Calculations on the (0001) surface of Ti6Al4N3 (titanium aluminum nitride) (R-3m) with r²SCAN yield a work function Φ of 4.01 eV.
With r²SCAN, we obtain for the (0 0 1) surface of Sc6Ir2O (scandium iridium oxide) (P2_1/c) a work function Φ of 3.03 eV.
With r²SCAN+rVV10, we obtain for the (1 1 2) surface of LaCuAs2 (lanthanum copper arsenide) (P4/nmm) a work function Φ of 3.92 eV.
With r²SCAN+rVV10, we obtain for the (1 0 -1) surface of HoErOs2B4 (holmium erbium osmium boride) (P2_1/m) a work function Φ of 2.71 eV.
Calculations on the (10-13) surface of MgTaAs2 (magnesium tantalum arsenide) (P6_3/mmc) with r²SCAN yield a work function Φ of 4.24 eV.
With r²SCAN+rVV10, we obtain for the (0 0 1) surface of KZr5N5 (potassium zirconium nitride) (P4/nmm) a work function Φ of 2.37 eV.
With r²SCAN, we obtain for the (0 1 2) surface of BaCaPd4Si4 (barium calcium palladium silicide) (Pmma) a work function Φ of 3.55 eV.
Calculations on the (1 1 0) surface of Ti-In-Ga compound Ti6InGa (Pm-3) with GGA-PBEsol yield a work function Φ of 3.72 eV.
Calculations on the (1 0 2) surface of Ti-Ir compound Ti2Ir (I4/mmm) with r²SCAN yield a work function Φ of 3.93 eV.
Calculations on a BeSiB2(1 0 1) slab (I4_1/amd) with r²SCAN yield a work function Φ of 4.33 eV.
With r²SCAN, we obtain for the (102) surface of Ir2In2Sn (Pcca) a work function Φ of 4.21 eV.
With r²SCAN, we obtain for the (1 1 0) surface of Fe-Rh-Cu compound FeRh2Cu (Fm-3m) a work function Φ of 4.84 eV.
With r²SCAN, we obtain for the (0 0 1) surface of Na2ThIr4Si4 (sodium thorium iridium silicide) (I4/mmm) a work function Φ of 2.12 eV.
Calculations on the (3 3 1) surface of Sc-Ag-Ga compound Sc2AgGa (Fm-3m) with r²SCAN yield a work function Φ of 3.57 eV.
With r²SCAN, we obtain for the (01-13) surface of Ti2TaO2N (P3121) a work function Φ of 3.68 eV.
Calculations on the (2-1-13) surface of NiHf6Te8 (nickel hafnium telluride) (R-3) (no spin) with r²SCAN yield a work function Φ of 4.12 eV.
With GGA-PBEsol, we obtain for the (11-20) surface of W2Co3Ge (tungsten cobalt germanide) (P6_3/mmc) (no spin) a work function Φ of 4.60 eV.
With r²SCAN, we obtain for the (1 1 2) surface of Ta-W-Re-Al compound Ta2WRe4Al (I4/mmm) a work function Φ of 4.57 eV.
With r²SCAN, we obtain for the (221) surface of ZrZn3 (Pm-3m) a work function Φ of 3.94 eV.
Calculations on the (1 1 0) surface of Cr2C (dichromium carbide) (Pnnm) with r²SCAN yield a work function Φ of 4.16 eV.
Calculations on the (0001) surface of Sr3Ca2As3 (strontium calcium arsenide) (P6_3/mcm) with r²SCAN yield a work function Φ of 1.87 eV.
Experiment gives LaNi5 (phase not stated) a work function of 3.47 eV (1200 to 1450 K, thermionic, at maximum emission current, thermionic emission). With r²SCAN, we obtain for a CaCu5-type lanthanum pentanickel(30-31) slab a work function Φ of 3.73 eV.
Calculations on the (11-22) surface of Pd-Hf-Ga compound Pd2HfGa (P6_3/mmc) with GGA-PBEsol yield a work function Φ of 4.18 eV.
With r²SCAN+rVV10, we obtain for the (1 0 3) surface of LiSn2Te3 (lithium tin telluride) (Immm) a work function Φ of 4.77 eV.